Simulation summary

* Br3NbO (#113): r2SCAN+rVV10 (remark: without LO-TO splitting) highest zone-center phonon 619 cm⁻¹
* AsBiO4 (#141): r²SCAN (remark: without LO-TO splitting) highest zone-center phonon 842 cm⁻¹
* Mg3O6Te (#146): r²SCAN (remark: without LO-TO splitting) highest zone-center phonon 719 cm⁻¹
* LiO2Tl (#227): r²SCAN (remark: without LO-TO splitting) highest zone-center phonon 451 cm⁻¹
* MgCdSi2As4 (P2221): r2SCAN+rVV10 (remark: without LO-TO splitting) highest zone-center phonon 421 cm⁻¹
* Cs2S2Te (#36): r2SCAN+rVV10 (remark: without LO-TO splitting) highest zone-center phonon 344 cm⁻¹
* BiF6NaTl2 (#225): HSE (remark: without LO-TO splitting) highest zone-center phonon 467 cm⁻¹
* marcasite FeTe2: r²SCAN (remark: without LO-TO splitting) highest zone-center phonon 270 cm⁻¹